{"formula": "Y₃Si₂", "sg": "P4/mbm, #127", "case": "point defect Al_Si, 6.25% Al", "xc": "hybrid DFT (HSE06)", "density of states within about 0.4 eV of the Fermi level [states/eV per atom]": 0.614}
{"formula": "Ti2GeN", "sg": "R-3m", "xc": "DFT-LDA", "density of states within about 0.4 eV of the Fermi level [states/eV per atom]": 0.682}
{"formula": "Hf9BiSi5", "sg": "Amm2", "case": "middle pair", "xc": "DFT (r2SCAN)", "density of states within about 0.4 eV of the Fermi level [states/eV per atom]": 0.554, "interaction energy of the pair (negative for attraction) [eV]": -0.311}
{"formula": "Hf₃Ge₂", "sg": "P4/mbm, #127", "case": "point defect W_Hf (6-fold site), 1 in 18", "xc": "DFT (r2SCAN)", "density of states within about 0.4 eV of the Fermi level [states/eV per atom]": 0.556}
{"formula": "Hf₃CoSi₃", "sg": "C2/m, #12", "xc": "r2SCAN+SOC", "density of states within about 0.4 eV of the Fermi level [states/eV per atom]": 0.469}
{"formula": "CaYNi₂As₂", "sg": "P3̄m1, #164", "case": "point defect La_Ca, 1 in 4", "xc": "DFT-LDA", "density of states within about 0.4 eV of the Fermi level [states/eV per atom]": 0.534}
{"formula": "TiWAg₃Al₃", "sg": "Pmmm, #47", "xc": "AM05", "density of states within about 0.4 eV of the Fermi level [states/eV per atom]": 0.691}
{"formula": "Nb3Ru5B2", "sg": "P4/mbm", "case": "Cl substituting for B, 1 in 8", "xc": "DFT (r2SCAN)", "density of states within about 0.4 eV of the Fermi level [states/eV per atom]": 0.382}